ScPd2 in C2/m, no. 12; r2SCAN; nearest neighbours (Sc–Pd) 2.75 Å
Sr2La2CoW2O12 in R-3m, no. 166; r2SCAN+U; sizes of spin moments (with spin-orbit coupling, Co) 2.58 μB; net spin moment (with spin-orbit coupling) 3.00 μB per formula unit
Ba2SiS4 (barium thiosilicate) in P2_1/m, no. 11; HSE06; theoretical band gap 4.1 eV
FeRhAl2 in P4/mmm, no. 123; r2SCAN; volume 13 Å³ per atom
PaMo5O16 in P2, no. 3; r2SCAN+U; electron density of states mass 3.9 m_e; effective density of conduction states at 300 K 1.9e+20 per cm³; distance to the next conduction band of its spin 0.01 eV; hole mass 7.3 m_e; hole density of states mass 6.7 m_e; effective density of valence states at 300 K 4.4e+20 per cm³
Th8In in I4/mmm, no. 139; r2SCAN; electrons per atom (filled shells, In 5p) 1.9; band centre from the Fermi level (filled shells, In 5p) -1.93 eV
KBiGeTe3 in P3m1, no. 156; r2SCAN+rVV10; mean Bader basin volume (K) 22.6 Å³; mean Bader basin volume (Bi) 26.3 Å³; mean Bader basin volume (Ge) 21.3 Å³; mean Bader basin volume (Te) 42.6 Å³
Ce2SmY3N6 in C2/m, no. 12; HSE06 (remark: 4f moments left out); sizes of the largest moments within atomic spheres (Ce) 0.80 μB
La2YbNbO6 in P2_1/c, no. 14; r2SCAN; mean Bader charge (La) 2.07 e; mean Bader charge (Yb) 1.74 e; mean Bader charge (Nb) 2.41 e; mean Bader charge (O) -1.38 e
Ti3IrPd2 in P4/mmm, no. 123; r2SCAN; largest spin moment within a sphere 0.69 μB
NaYIn2Br6 in R3, no. 146; r2SCAN+rVV10; theoretical band gap 3.5 eV
CsSmS2 in P6_3/mmc, no. 194; r2SCAN+rVV10; mean Bader charge (Cs) 0.78 e; mean Bader charge (Sm) 1.96 e; mean Bader charge (S) -1.37 e